Computed values

Calculations on the CHCCH* fragmentation step giving CHC* + CH* on an Mo(321) slab with harmonic transition-state theory on r2SCAN+rVV10//rev-vdW-DF2 (remark: the same calculation in rev-vdW-DF2 missed its lab check on barriers) yield a log10 k_fwd (s⁻¹) at 200 °C of 6.0, a log10 k_fwd (s⁻¹) at 300 °C of 7.4, a log10 k_fwd (s⁻¹) at 400 °C of 8.3 and a log10 kb (s⁻¹ per site, unit coverages) at 300 °C of 1.7.
Calculations on the CH3N(C)CH3* + O* → CH3N(C)CH2* + OH* step on the (0001) surface of Ru with harmonic transition-state theory on rev-vdW-DF2 (remark: this method missed its lab check on barriers) yield a log10(kf/s⁻¹) at 200 °C, per site at unit coverages of -3.5, a log10(kf/s⁻¹) at 300 °C, per site at unit coverages of -0.5, a log10(kf/s⁻¹) at 400 °C, per site at unit coverages of 1.5 and a log10 kb (s⁻¹ per site, unit coverages) at 300 °C of 5.4.
With harmonic transition-state theory on r2SCAN+rVV10//rev-vdW-DF2, we obtain for the hydrogen-transfer step H2O2* + Me-amd* → OOH* + HMe-amd* over Rh(111) (HMe-amd: N,N'-dimethylacetamidine, Me-amd: N,N'-dimethylacetamidinate) (remark: the same calculation in rev-vdW-DF2 missed its lab check on barriers; the slab's lower magnetic state isn't used; further bonds break past the saddle) a log10(kf/s⁻¹) at 200 °C, per site at unit coverages of 12.8, a log10(kf/s⁻¹) at 300 °C, per site at unit coverages of 12.5 and a log10(kf/s⁻¹) at 400 °C, per site at unit coverages of 12.4.